Calculated properties

| Crystal | Space group | Theory | Result |
|---|---|---|---|
| Ba2MnAlTe5 | No. 36 | r²SCAN+rVV10 | average Bader volume of Ba 28.5 Å³; average Bader volume of Mn 14.9 Å³; average Bader volume of Al 8.5 Å³; average Bader volume of Te 45.4 Å³ |
| Na2PbTeO6 | No. 34 | r²SCAN | number of electrons in occupied 6s states per Pb atom 0.9; lead 6s band centre (filled states only, valence band top at zero) -6.89 eV; number of electrons in occupied 6p states per Pb atom 0.9; lead 6p band centre (filled states only, valence band top at zero) -3.35 eV; number of electrons in occupied 5s states per Te atom 0.7; tellurium 5s band centre (filled states only, valence band top at zero) -9.11 eV |
| Ba8NiAu2Zn | P2/m | r²SCAN | μ_Zn 0.12 μ_B |
| KMgPuCl6 | No. 163 | r²SCAN+U | magnitude of the spin contribution to the plutonium magnetic moment in the presence of SOC 4.56 μ_B; total spin moment M_spin with spin–orbit coupling (SOC) 4.86 μB per formula unit |